Computed values

With MACE-MPA-0 (machine-learned potential), we obtain for CsRb2NbSe3Te in Cm a Debye temperature from elastic constants of 128.8 K.

With LC-ωPBE, we obtain for Tl2SBr5Cl in I4mm a Debye temperature from elastic constants of 132.6 K.

Calculations on Y2In2AlN5 in R-3m with GGA-PBEsol yield a Debye temperature from elastic constants of 523.4 K.

With HSE, we obtain for MgAu2SiSe4 in Pmn21 a Debye temperature from elastic constants of 122.3 K.

With GGA-PBEsol, we obtain for AlPS2Se2 in P1 a Debye temperature from elastic constants of 243.6 K.

Calculations on Ca2PdH4 in I4/mmm with vdW-DF-cx yield a Debye temperature from elastic constants of 421.6 K.

Calculations on KRb3Br4F4 in Amm2 with SevenNet-l3i5 (machine-learned potential) yield a Debye temperature from elastic constants of 156.6 K.

With r²SCAN, we obtain for Sc3YAl2N6 in P-3m1 a Debye temperature from elastic constants of 820.3 K.

Calculations on Ga3BNP3 in Amm2 with r²SCAN yield a Debye temperature from elastic constants of 573.8 K.

With HSE, we obtain for Li2MgThTe4 in P2/m a Debye temperature from elastic constants of 195.5 K.

With r²SCAN, we obtain for NiCu2Sn in P4/mmm a Debye temperature from elastic constants of 336.0 K.

With SevenNet-l3i5 (machine-learned potential), we obtain for GaAl4N5 in I-4 a Debye temperature from elastic constants of 800.2 K.

With GGA-PBEsol, we obtain for BaPtWO6 in P312 a Debye temperature from elastic constants of 286.6 K.

Calculations on TiSiC2 in P-4m2 with GGA-PBEsol yield a Debye temperature from elastic constants of 591.3 K.

Calculations on scandium niobate (ScNbO4) in C2/m with GGA-PBEsol yield a Debye temperature from elastic constants of 497.3 K.

Calculations on Mg5CdTe3Se3 in Pmm2 with GGA-PBEsol yield a Debye temperature from elastic constants of 301.3 K.

Calculations on Ta2V3 in Fmmm with GGA-PBEsol yield a Debye temperature from elastic constants of 216.8 K.

Calculations on CaMg2PAs in P3m1 with GGA-PBEsol yield a Debye temperature from elastic constants of 435.8 K.

With GGA-PBEsol, we obtain for LiMgGaO3 in Imm2 a Debye temperature from elastic constants of 758.9 K.

Calculations on CdAl2Te4 in P-42m with GGA-PBEsol yield a Debye temperature from elastic constants of 189.4 K.

Calculations on PdAuZn in I4mm with HSE12s (remark: doubtful: it relaxed to a cell whose proportions differ from the given one's by over 8%) yield a Debye temperature from elastic constants of 207.2 K.

Calculations on Mn3FeAl4 in P4/mmm with GGA-PBEsol (remark: doubtful) yield a Debye temperature from elastic constants of 567.2 K.

With GGA-PBEsol, we obtain for Ti2GaC in R3m a Debye temperature from elastic constants of 622.9 K.

With HISS, we obtain for RaS2 in C2/c a Debye temperature from elastic constants of 174.2 K.